beta-Si3N4 (P6_3/m), complex of O replacing N and Si on the N site, charge -1, spin 1/2, on the N site with 3 Si at a mean 1.74 Å and the N site with 3 Si at a mean 1.74 Å, about C1 symmetry, nucleus: Si with 3 N at 1.74 to 1.78 Å and 1 Si at 2.19 Å, 4.72 Å from the atom with the most spin | DD-PBE0 on HSE06 geometries (remark: the isotropic part lacks core polarization) | isotropic ²⁹Si hyperfine coupling a -244 MHz | axial ²⁹Si hyperfine coupling b (A∥ = a + 2b) -15.8 MHz
GaSb (F-43m), phosphorus on the antimony sublattice at the Ga-core 30° Shockley partial dislocation, Burgers vector 1/6⟨112⟩, line along ⟨110⟩, glide plane (111), core structure: glide set, with its core atoms paired along the line, one defect per 17.3 Å of line | dielectric-dependent r2SCAN hybrid on r2SCAN geometries (remark: the same calculation in r2SCAN missed its lab check in Si; an electronic state is unsure) | binding energy to the dislocation (positive if they attract, charge 0) 0.20 eV
Mo_Ti substitutional defect in amorphous Ti35Al15N50, unweighted average over sites | RPBE on r2SCAN geometries (remark: not checked against measurements; a learned potential made the glass; some hops differ from the host atom's; sites were chosen for an easy hop of the host's atom) | binding energy to a neighbouring Ti vacancy (positive if they attract) -0.04 eV
Si(111)(2×2) + 2.6 Br/nm², adsorbed on the bare adatom–rest-atom surface, reaction HBr(g) → Br(surface) + 1/2 H2(g), simulation cell with a 1.53 nm² cross-section parallel to the surface | RPBE//r2SCAN+rVV10 (remark: r2SCAN+rVV10 missed its lab check on metals) | mean reaction energy (from zero up to this coverage) -1.49 eV
(Li, Ga)-codoped ZnO in the rocksalt structure (25% and 25% of cation sites, respectively), unstressed, disorder represented by a single Zn24Li12Ga12O48 quasirandom cell | r2SCAN+rVV10 (remark: the same calculation in HSE06 missed its lab check) | theoretical band gap (counting any defect levels) 2.30 eV
Si–Si bond-breaking reaction between OH⁻ and SiF3-Si(GeH3)3, a cluster model for SiGe, in water, 3 extra explicit H2O, [etchant] = 1 M, associative pathway | r2SCAN-D4/SMD//B3LYP-D4 (remark: this method missed its lab check; the change with temperature is unreliable) | log10 of the Eyring rate per bond in s⁻¹ (80 °C, 1 mol/L of etchant) 5.0
Na and Al co-doped wurtzite ZnO (25% and 25% of cation sites, respectively), σ = 0, monodomain, single SQS configuration, Zn24Na12Al12O48 | PBEsol (remark: not checked against measurements) | piezoelectric constant e33 1.25 C/m² | piezoelectric constant e31 -0.43 C/m² | piezoelectric constant e15 -0.37 C/m² | piezoelectric constant e31,f of a clamped film -1.07 C/m²
Ir (Fm-3m), randomly placed Cl atoms on Ir sites, 2.9 per 100 lattice sites | PBEsol | typical distance from Cl to the nearest Cl 4.46 Å | typical distance from Cl to the nearest Ir 2.36 Å | typical distance from Ir to the nearest Ir 2.68 Å
ordered Hf0.5Zr0.5O2 (Pc), complex of C replacing O and La replacing Zr, polar orthorhombic phase, Hf and Zr in alternate (001) planes, charge 0, spin 1/2, on the O site with 1 Hf and 2 Zr at a mean 2.11 Å, about C1 symmetry, nucleus: Hf with 6 O at 1.99 to 2.28 Å and 1 C at 2.16 Å, 2.16 Å from the atom with the most spin | HSE06 (remark: the isotropic part lacks core polarization) | isotropic ¹⁷⁷Hf hyperfine coupling a -12.8 MHz | axial ¹⁷⁷Hf hyperfine coupling b (A∥ = a + 2b) 0.57 MHz
breakdown of CCHCHCHCC already adsorbed on rhodium (100) into CCHCHCHC* and adsorbed C | harmonic transition-state theory on optB88-vdW//rev-vdW-DF2 (remark: the same calculation in rev-vdW-DF2 missed its lab check on barriers) | log10 of the forward rate constant in s⁻¹ (200 °C) 1.5 | log10 of the forward rate constant in s⁻¹ (300 °C) 3.6 | log10 of the forward rate constant in s⁻¹ (400 °C) 5.0 | log10 of the backward rate constant in s⁻¹ (300 °C, per site at unit coverages) -0.8
Si–Ge bond oxidation in SiF3-Ge(GeH3)3 (SiGe model cluster) by aqueous HO2⁻, 3 more waters included explicitly, 1 mol dm⁻³ etchant, oxidation proceeds stepwise | LC-ωPBE-D3(BJ)/SMD//B3LYP-D4 (remark: this method missed its lab check; the change with temperature is unreliable; another path, with a much lower barrier, may be taken instead; ωB97M-V's barriers for Ge and SiGe are far above those from measured etch rates) | log10 of the Eyring rate per bond in s⁻¹ (80 °C, 1 mol/L of etchant) 4.7
LaF3(0001), reaction La* + F* + CF3COOH(g) → La(CF3COO)* + HF(g) at a top La atom (originally bonded to 9 F), 1.33 nm² cell | RPBE//r2SCAN+rVV10 (remark: not checked against measurements) | reaction energy of the ligand's uptake 0.48 eV
gaseous Zr(NMe2)(OH)3, name: (dimethylamido)trihydroxozirconium | binary-encounter-Bethe (BEB) theory on G0W0 levels//ωB97X-D3(BJ) (remark: not checked against measurements) | peak total electron-impact ionization cross section 19.9 Å² | electron energy at the peak of the ionization cross section 80 eV
MoBr4 on CH3-covered, Si-terminated Mo3Si(110) (CH3 coverage 7.4 nm⁻²), 1.35 nm² of surface per periodic cell | rev-vdW-DF2 (remark: this method missed its lab check on clean surfaces; it may split as it lands; the layer has a lower arrangement that the search missed; it binds differently on the clean surface) | change in adsorption energy from the clean surface (positive if weaker) 3.16 eV
dissociation of adsorbed CO into C* and O* on Si-terminated TaSi2(10-12) precovered with 15.7 Si atoms nm⁻², 1.53 nm² of surface per periodic cell | optB88-vdW//rev-vdW-DF2 (remark: the same calculation in rev-vdW-DF2 missed its lab check on clean surfaces' barriers; an adsorbed state may be short-lived; the layer has a lower arrangement that the search missed; the saddle has no imaginary mode on a rigid slab; the surface itself rearranges; the layer is metastable) | activation barrier from the adsorbed reactant 0.59 eV
Ce-substituted Pca2₁ ZrO2, 6.25% of cation sites, (001)-oriented film at +3% epitaxial strain, biaxial, one Zr30Ce2O64 special quasirandom structure, uniform switching in which polar layers become spacers and vice versa | r2SCAN+rVV10 | mean travel of the anions relative to the cations 0.466 Å | effective charge of an anion over its travel -1.81 e
reactant complex of the gas-phase ligand exchange Ti(CH3CH(CH3)O)4 + SiH2Cl2 → Ti(CH3CH(CH3)O)3Cl + SiH2ClOCH(CH3)2, singlet spin state | ωB97X-D3(BJ) | entropy at 298 K and 1 bar relative to the separated reactants -175.0 J/(mol K) | total Hirshfeld charge on the first reactant's atoms 0.07 e
reactant complex of the gas-phase ligand exchange Ti(N(CH3)2)4 + SiH2Cl2 → TiH(N(CH3)2)3 + SiHCl2N(CH3)2, singlet spin state | PW6B95-D3(BJ)//ωB97X-D3(BJ) (remark: not checked against measurements) | enthalpy at 298 K relative to the separated reactants -68.1 kJ/mol
zinc-blende Si0.5Ge0.5, S replacing Si, an ordered alloy, charge +1, spin 1/2, about Td symmetry, nucleus: Ge with 4 Si at 2.40 Å, 7.75 Å from the atom with the most spin, mean of 12 alike | DD-PBE0 on HSE06 geometries | net spin on the atom (in its Voronoi cell) 0.004 electrons
reaction H2* → 2 H* on Si-terminated MnP-type RhSi(011) (axes b < a < c) precovered with 12.6 Si per nm², 1.58 nm² of surface per periodic cell | r2SCAN+rVV10//rev-vdW-DF2 (remark: not checked against measurements; the search may have missed a lower arrangement of the layer) | reaction energy (each species adsorbed separately) -0.88 eV
Mn replacing Al at the coincidence-site interface joining the (111) face of Al3Sc to the Si-terminated (111) face of 3C-SiC, on the most loosely packed Al site, 1.16 nm²/solute, 4:13 matched surface cells, rotated 13.9°, SiC strained by 4.1%/4.1% | r²SCAN (remark: not checked against measurements; an idealized interface, with no sites tried inside the SiC) | segregation energy from a substitutional site in bulk Al3Sc (negative if bound) -0.09 eV
monoclinic HfO2 (P21/c), Mg on Hf's site next to Ta on Hf's site, charge 0, spin 1/2, about C1 symmetry, nucleus: O with 3 Hf at 2.03 to 2.15 Å, 2.81 Å from the atom with the most spin | HSE06 (remark: this charge is never the stable one) | net p spin on the atom (in its PAW sphere) 0.033 electrons
non-crystalline In-Zn oxide of metal composition In:Zn = 1:5, Zn atom (bonded to 4 O; 3.68 Å from the defect) at an O vacancy holding one H (charge -1; as H on metal; the missing O was bonded to 4 Zn; nearest metals Zn at 1.9 Å, Zn at 1.9 Å, Zn at 2.0 Å, Zn at 2.5 Å and In at 3.0 Å) | r²SCAN (remark: such values missed their lab check; a learned potential made the glass; it may ionize in a larger cell; metals trap two of the electrons, and in HSE06 such forms are almost never as stable as charge +1; the sign means little, as η is near 1) | quadrupole coupling C_Q of ⁶⁷Zn -16.1 MHz | field-gradient asymmetry η 0.93
VN (P-6m2), Be diffusion by exchange with a vacancy, substituting for V, as a complex with a vacant V site | r²SCAN (remark: a structure wasn't relaxed in its final electronic state) | magnetic moment of Be (at the transition state) 0 μB | relaxation volume (at the transition state) -0.8 Å³ | shortest Be-N distance (at the transition state) 1.91 Å | shortest Be-V distance (at the transition state) 2.37 Å
wurtzite AlN, complex of Y replacing Al and Y replacing Al, charge -1, spin 1/2, about Cs symmetry, nucleus: N with 3 Al at 1.82 to 1.86 Å and 1 Y at 2.17 Å, 2.17 Å from the atom with the most spin, mean of 2 alike | HSE06 | isotropic ¹⁴N hyperfine coupling a 13.3 MHz | axial ¹⁴N hyperfine coupling b (A∥ = a + 2b) 0.99 MHz | quadrupole coupling eQVzz/h of ¹⁴N -1.31 MHz | field-gradient asymmetry η 0.26 | net spin on the atom (in its Voronoi cell) 0.035 electrons | net s spin on the atom (in its PAW sphere) 0.004 electrons
clean silver (111) surface, ordered monolayer of the phosphonic acid C11H25O3P (R-PO(OH)2 → RPO3H* + ½ H2, R = undecyl), molecules packed at 3.47 per nm², 1 to a cell | r2SCAN+rVV10 on rev-vdW-DF2 geometries (remark: not checked against measurements) | reaction energy per molecule (from the uncoated surface and the gas, negative if favourable) -2.17 eV | work function of the uncoated surface 4.56 eV
Si adatom on WSi2(001) (C11b phase, Si-terminated), bulk-terminated, minimum-surface-energy termination | PBEsol (remark: the same calculation in r2SCAN missed its lab check on pure metals' adatoms; this ideal face wouldn't be stable in equilibrium) | migration barrier 1.11 eV
Tc-substituted 2H-WSe2 (P63/mmc, 4.17% of W replaced, N_Tc = 6.7×10²⁰ cm⁻³), bulk, neutral dopants in a periodic supercell, pristine r2SCAN+rVV10 lattice constants, C2v site symmetry, SOC neglected | LAK on r2SCAN+rVV10 geometries (remark: not checked against measurements; another form is close in energy, and other methods may prefer it) | mean energy of the lowest majority-spin Tc d level in the conduction band (above the valence band edge) 1.41 eV | bottom of the lowest majority-spin Tc d level in the conduction band (above the valence band edge) 1.33 eV | top of the lowest majority-spin Tc d level in the conduction band (above the valence band edge) 1.55 eV | filling of the lowest majority-spin Tc d level in the conduction band 0.0 % | share on Tc of the lowest majority-spin Tc d level in the conduction band 29 %
gas-phase ligand-exchange reaction HfH2(CH3O)2 + AlH3 → HfH3(CH3O) + AlH2(CH3O) | r2SCAN-D4//ωB97X-D3(BJ) (remark: not checked against measurements; the saddle lies below the separated products) | activation enthalpy at 298 K (from separated reactants, singlet path) -69.0 kJ/mol
Si–Cl bond-breaking reaction in water between HF and the Si(SiH3)3–Cl cluster model of halogen-etched Si, 3 extra explicit H2O, [etchant] = 1 M, associative pathway | B3LYP-D4/C-PCM (remark: this method missed its lab check; a lower path may exist) | Gibbs energy rise at 25 °C (between the two points that set ωB97M-V's barrier) 36.8 kJ/mol
the reaction TaCp(NH)* + H* → Ta(NH)* + CpH* on N-terminated ε-TaN(10-11) | optB88-vdW//rev-vdW-DF2 (remark: this method puts whole depositions too far uphill) | reaction energy (each species adsorbed separately) 1.40 eV
In–O bond cleavage in In(OH)2(H2O)-OIn(OH)2(H2O) (In2O3 cluster model) by acetic acid in aqueous solution, 3 added explicit waters, c(etchant) = 1 mol/L, via initial addition of the new group to the metal | PBE0-D3(BJ)/SMD//B3LYP-D4 (remark: this method missed its lab check; the change with temperature is unreliable; the metal has fewer neighbors than in many solids, so may react far more easily than its film; the metal may hold too few waters; ωB97M-V's barriers on metals are below measured ones; forms with a further bridge, which can be much lower, were left out) | log10 of the Eyring rate per bond in s⁻¹ (80 °C, 1 mol/L of etchant) 7.4